α-cristobalite SiO2(101) with 4.9 single silanols per nm², band of the C-C stretch of CH bonded to two C and Hf (mixed with the bend of CH bonded to two C and Hf; 2 modes per cell) at the reacting site after the step O-H* + HfCp(NMe2)3 → O-Hf(C5H5)(NMe2)2* + HNMe2, 1.6 nm² cell; PBEsol (remark: the product may have lower forms); mean length of the stretching bonds 1.419 Å